Relaxed structures from a DFT study of the aqueous cleavage of the Y-O bond of Y(OH)F(H2O)-OY(OH)2(H2O) (a cluster model of Y2O3) by HF; 3 further explicit waters

They can include metastable forms and fragments. Learned potentials proposed many of the starting structures.

An intermediate (2 F, 14 H, 9 O and 2 Y atoms, singlet), relaxed in B3LYP-D4 in a continuum of water:
27
pbc="F F F"
O 1.853 -3.056 -0.413
Y 1.334 -1.051 0.025
O -0.179 1.969 -1.287
O 1.541 0.148 -2.088
O -0.798 -1.052 -0.721
Y -2.025 0.889 -0.566
O 3.725 -0.661 0.271
O -3.975 -0.446 0.142
F -2.954 2.665 0.19
F -2.999 0.725 -2.449
O 1.475 1.327 0.633
O -1.51 0.427 1.745
O 0.566 -1.083 2.105
H 2.319 -3.887 -0.545
H -0.212 2.871 -1.634
H 1.1 1.513 1.507
H 0.846 1.751 -0.033
H 2.405 0.537 -2.289
H -0.928 -1.498 -1.57
H -4.159 -0.505 1.093
H 4.318 -1.387 0.518
H -4.835 -0.29 -0.28
H 4.044 0.119 0.752
H 0.908 0.924 -1.956
H -1.49 1.155 2.383
H -0.71 -0.174 1.957
H 0.339 -1.93 2.511

The products' complex (2 F, 14 H, 9 O and 2 Y atoms, singlet), relaxed in B3LYP-D4 in a continuum of water:
27
pbc="F F F"
O 0.702 -2.541 0.471
Y 2.199 -0.992 -0.003
O 4.18 -1.784 0.094
O 1.787 0.122 1.859
O 2.158 1.238 -0.91
Y -1.819 1.024 -0.442
O -0.207 1.054 -2
O -1.505 -1.276 0.108
F -3.45 0.472 -1.683
F -2.149 3.123 -0.508
O -3.506 0.916 1.349
O -0.436 1.327 1.47
O 1.128 -1.163 -2.146
H 0.717 -2.934 1.355
H 4.508 -2.671 0.293
H 1.778 -0.353 2.702
H -4.392 1.27 1.174
H -3.249 1.278 2.212
H 2.239 1.947 -0.254
H -0.64 -1.807 0.271
H 1.249 1.35 -1.344
H -2.16 -1.908 -0.221
H -0.343 1.538 -2.826
H -0.328 2.233 1.795
H 0.457 0.843 1.656
H 0.57 -1.949 -2.254
H 0.512 -0.359 -2.218
